| compound | system | theory | remark | shift of the vacuum level by the adsorbate (relative to the adsorbate-free surface) [eV] |
|---|---|---|---|---|
| low-cristobalite SiO₂ (101) facet terminated by single silanols at 4.9/nm² | adsorbed product of the step O-Mg(C5H5)* + O3 → O-Mg(C5H5O3)* (earlier: MgCp2 binds at O-H and loses Cp as CpH), coverage 0.61 per nm² | r2SCAN on r2SCAN+rVV10 geometries | the product may have lower forms | 0.35 |